Calculated properties

Task: estimate the ωB97M-V//r2SCAN+rVV10 result for the reaction N-H* + HfCl4 → N-HfCl3* + HCl at a full inhibitor layer of acetylacetone (enol) (bound by Hacac + NH2* → C5H7O2* + NH3; 3.4 per nm²), less one molecule per cell, on non-crystalline Si3N4 with 4.3 surface NH2 and 4.3 surface NH per square nanometer (supercell area of 1.16 nm²) (remark: not checked against measurements; its edge-sharing tetrahedra may be unusually reactive; one patch of a glass that a learned potential made; the separated products may be too high; the slab has a lower form).
Answer: reaction energy (from the separated reactants to the separated products) 0.29 eV

Task: estimate the rev-vdW-DF2//r2SCAN+rVV10 result for the reaction CHO2* + H2O → HCOOH + OH* at a full inhibitor layer of HCOOH (bound by HCOOH → CHO2* + ½ H2; 7.6 per nm²) on bare ruthenium(0001) (supercell area of 1.57 nm²) (remark: r2SCAN+rVV10 missed its lab check on layers' densities and losses; other bonds change too).
Answer: reaction energy (from the separated reactants to the adsorbed products) -0.19 eV, reaction energy (from the separated reactants to the separated products) 0.71 eV and desorption energy of the gaseous product 0.89 eV

Q: What does rev-vdW-DF2 on r2SCAN+rVV10 geometries give for the reaction Si-CH3 + HCl → Si-Cl + CH4 of one molecule with one Si-CH3 bond in organosilicate glass (SiCOH) with two methyl groups to three Si (modelled as Si27C18O45H54) (at one 1.85 Å bond picked as typical, with the attacked Si bonded to 3 O and 1 C, and the leaving C to 3 H and 1 Si at angles of 108°, 112° and 113° to the bond) (remark: the same calculation in r2SCAN+rVV10 missed its lab check on reaction energies; the glass is a bond-switching model)?
A: The reaction energy (from the free gas and the empty glass, with the by-product removed to the gas, negative if favourable) is -1.00 eV.

Q: What does r2SCAN+rVV10 give for the reaction Si-C + H2O → Si-OH + H-C of one molecule with one Si-C bond in hydrogenated amorphous silicon carbide (SiC:H) with 42% H (modelled as Si40C44H60) (mean over 3 typical bonds) (remark: this method missed its lab check on reaction energies; the glass is a bond-switching model)?
A: The reaction energy (from the free gas and the empty glass, negative if favourable) is 0.60 eV.

Q: What does HSE06-D3(BJ)//r2SCAN+rVV10 with a ωB97M-V cluster correction give for the reaction O-H* + (O)2MoCl3* → (O)3MoCl2* + HCl (later ligand exchange; following O-H* + MoCl5 → O-MoCl4* + HCl and then O-H* + O-MoCl4* → (O)2MoCl3* + HCl; the grafted Mo is bonded to two O of the surface) on amorphous SiO2 with 4.1×10¹⁴ OH/cm² (surface supercell of 1.45 nm²) (remark: not checked against measurements; one patch of a glass that a learned potential made)?
A: The reaction energy (to the separated products) is 1.03 eV, the reaction energy (to the adsorbed products, before desorption) is 0.91 eV and the desorption energy of the gaseous product is 0.12 eV.

Q: What does rev-vdW-DF2 give for the reaction Al(acac)(CH3)2* → Al(CH3)2* + acac* on Al-terminated RuAl(100) (acac: acetylacetonate) (remark: this method puts whole depositions too far uphill)?
A: The reaction energy (each species adsorbed separately) is 1.66 eV.

Task: estimate the ωB97M-V//r2SCAN+rVV10 result for the reaction SnCl4(g) → SnCl3* + Cl* (dissociative adsorption; SnCl3 goes to the Ge atom and Cl to the Si atom) at the two atoms of one dimer (bare Si and bare Ge) on otherwise H-covered Si(001)-2×1 (2.36 nm² cell) (remark: not checked against measurements).
Answer: reaction energy (from the separated reactants to the product) -3.36 eV

Task: estimate the rev-vdW-DF2 result for the reaction CH2C(C)O* → CH2CO* + C* on Rh(111) (remark: not checked against measurements).
Answer: reaction energy (each species adsorbed separately) -0.29 eV